Computed values

Compound & Space group & Method & Result & lab value \\
\hline
Sr$_{2}$ScAsO$_{6}$ & Fm-3m & r2SCAN & electron effective mass for density of states calculations 1.2 m0; effective density of states in the conduction band at 300 K 3.1e+19 cm^-3; splitting between the lowest and second-lowest conduction bands 1.11 eV; effective mass (holes) 1.9 m0; effective hole mass for density of states calculations 5.4 m0; effective density of states for holes at T = 300 K 3.2e+20 cm^-3 & - \\
Hf$_{2}$FeRu & P4/mmm & r2SCAN & unscreened Drude plasma energy 3.61 eV; smallest principal Drude plasma energy ħω_p 3.34 eV; lowest volume plasmon energy E$_{p}$ 13.46 eV; α$_{s}$ (opaque sample) 47 %; T$_{vis}$ of a 10 nm film 22 %; width of the hyperbolic region 0.00 eV & - \\
Ba$_{2}$Pd$_{2}$Zn$_{3}$ & C2/m & r2SCAN & L* value 78; CIELAB a* (+ red, − green) 1; yellowness (b*) 9; CIE 1976 a,b chroma 9 & - \\
Zn$_{2}$In$_{3}$Ga$_{7}$ & P2/m & r2SCAN & V$_{zz}$(Zn) -3.38 ×10²¹ V/m²; electric field gradient asymmetry η at the zinc nucleus 0.66; Zn NQCC (absolute value) 9.98 MHz; highest-frequency Zn NQR line 2.79 MHz & - \\
Sr$_{5}$Cu$_{2}$O$_{8}$ & I4/mmm & HSE06 & calculated smallest valence-to-conduction band separation at the same k-point 2.03 eV; calculated E$_{g}$ (with SOC) 2.04 eV & - \\
Rh$_{4}$Ge$_{3}$Sb & Pm & r2SCAN & Re(ε) at 633 nm 11; optical dielectric constant (imaginary part, 633 nm) 22 & - \\
K$_{3}$BiO$_{3}$ & I-43m & r2SCAN & calculated direct gap E$_{g}$,dir with spin-orbit coupling included 3.24 eV & - \\
Ra2CeAg5S6 & C2/m & r2SCAN & Bader partial charge averaged over Ag sites 0.33 e; Bader partial charge averaged over Ra sites 1.53 e; Bader partial charge averaged over Ce sites 1.86 e; Bader partial charge averaged over S sites -1.09 e & - \\
MgZr$_{2}$Co$_{3}$ & P4/mmm & r2SCAN & Zr 4d partial density of states at the Fermi level per eV per Zr atom 0.43; Co 3d partial density of states at the Fermi level per eV per Co atom 0.23 & - \\
BaNiPuO$_{6}$ & P2$_{1}$/c & r²SCAN+U & formation energy per atom -2.25 eV per atom & - \\
TlCoMnCl$_{6}$ & P1 & r²SCAN+U+rVV10 & magnitude of the spin contribution to the cobalt magnetic moment in the presence of SOC 2.65 Bohr magnetons; magnitude of the spin contribution to the manganese magnetic moment in the presence of SOC 3.86 Bohr magnetons; net spin moment with SOC 1.00 μB per formula unit & - \\
Sc$_{5}$Rh$_{4}$Ag & P4/mmm & r2SCAN & shear modulus G 55.1 GPa; elastic modulus (E) 145 GPa; Poisson ratio 0.31; crystallographic density D$_{x}$ 7.17 g/cm3; bulk modulus (K) 130 GPa; universal anisotropy factor A$_{U}$ 0.09 & - \\
Ca2GdSbO6 & Pc & HSE06 & calculated VBM–CBM gap 5.71 eV & Ca2GdSbO6 (monoclinic double perovskite, P21/c): optical gap = 4.7 eV (powder, diffuse reflectance) \\
LaNiCu$_{2}$Zn & Imm2 & r2SCAN & Ni NQCC (absolute value) 13.1 MHz; highest-frequency Ni NQR line 6.56 MHz; V$_{zz}$(Zn) 0.96 ×10²¹ V/m²; electric field gradient asymmetry η at the zinc nucleus 0.41; Zn NQCC (absolute value) 2.82 MHz; highest-frequency Zn NQR line 0.819 MHz & - \\
LaInIrO6 & P-31c & r2SCAN & Pugh's ratio B/G 2.87; v$_{l}$ 5.23 km s⁻¹; transverse sound velocity 2.55 km s⁻¹; v$_{m}$ 2.87 km s⁻¹; θ$_{D}$ 352 K; minimum lattice thermal conductivity κ$_{min}$ 0.98 W/m·K & - \\
SrCo(PO$_{4}$)$_{2}$ & P-1 & r²SCAN+U & bulk modulus K 39 GPa & - \\